Simulation summary

| crystal | symmetry | theory | result |
|---|---|---|---|
| Sn₃O₂F₂ | P4̄2₁c | HSE06 | calculated least direct gap 3.86 eV |
| calcium platinum oxide Ca₄PtO₆ | R3̄c | r²SCAN | net magnetic moment 0.00 μB per atom |
| yttrium uranium oxide Y₂UO₆ | P3̄m1 | r²SCAN+D4 | net magnetic moment 0.00 μB per atom |
| hafnium oxide Hf₂O | P3̄m1 | anisotropic Eliashberg theory in PBEsol | superconducting temperature by anisotropic Eliashberg theory 0.0 K |